Crystal	System	Method	Remark	Log10 of the rate constant of crossing the barrier in s⁻¹ (from the adsorbed state, 100 °C)	Log10 of the rate constant of crossing the barrier in s⁻¹ (from the adsorbed state, 200 °C)	Log10 of the rate constant of crossing the barrier in s⁻¹ (from the adsorbed state, 300 °C)	Log10 of the rate constant of crossing the barrier in s⁻¹ (from the adsorbed state, 400 °C)
alpha-cristobalite SiO₂ (101) surface, single silanol coverage 4.9 /nm²	reaction O-AlEt2* + O3 → O-AlEt(CH2CH2-OOOH)* (oxidant's insertion; following O-H* + AlEt3 → O-AlEt2* + C2H6; the grafted Al is bonded to one O and one OH of the surface), surface cell area 1.63 nm²	transition-state theory on rev-vdW-DF2//r²SCAN+rVV10	not checked against measurements; a higher saddle may lie on the way; a lower path may exist; a spin crossing wasn't calculated; a structure isn't fully relaxed; an electron probably moves on adsorption; its electronic state is in doubt; one determinant describes ozone poorly; the surface has already gained unpaired spins	3.6	5.2	6.3	7.0